compound  symmetry  method  volume-normalized absorption cross section of a small nanosphere in water (400–700 nm) [μm²/μm³]  volume-normalized absorption cross section of a small nanosphere in water (700–1350 nm) [μm²/μm³]
NpMn2Ge2  I4/mmm  r²SCAN  14  4.9
orthorhombic LaSn2Te4  Cmcm  r2SCAN+rVV10  8.9  2.5
monoclinic Sn3AsTeSe  P21/m  r2SCAN+rVV10  8.6  3.1
Ca4In2Al  R-3m  r²SCAN  26  5.6
orthorhombic ZrNi2B2  Cmc21  r²SCAN  17  5.1
tetragonal LiBa2Ag3Sb4  P-4m2  r2SCAN+rVV10  13  12
tetragonal Ti3MoC4  I4/mmm  r²SCAN  9.7  8.4
LaMgIn2  P4/mmm  r²SCAN  21  3.2
YRhCuGe2  I-4m2  r²SCAN  20  7.5
hexagonal Ti4AuAlC2  P-6m2  r²SCAN  14  5.8
tetragonal Ta2NbRu3  P4/mmm  r²SCAN  8.4  4.2
tetragonal Y4NiB14  P4/mnc  r²SCAN  20  7.8
ZrPtCu4  F-43m  r²SCAN  11  8.2
tetragonal TiPd15Sn4  P4/mmm  r²SCAN  12  2.7
rhombohedral Zr2BS  R-3m  r²SCAN  14  8.6
tetragonal Y2Rh2Ag  P4/mbm  r²SCAN  15  4.3
tetragonal Pt8Sn  I4/mmm  r²SCAN  15  3.5
tetragonal LiPdH  P4/mmm  r²SCAN  17  19
orthorhombic HfRhGa4  Cmcm  r²SCAN  11  4.0
tetragonal YPd2P2  I4/mmm  r²SCAN  16  7.7
tetragonal Mg2Rh9Ir  P4/mmm  r²SCAN  8.8  1.9
tetragonal Sc2Ir4GaAl  P4/mmm  r²SCAN  15  3.3
tetragonal Ca2RhIn8  P4/mmm  r²SCAN  14  2.8
tetragonal La2AgIn8  P4/mmm  r²SCAN  16  3.4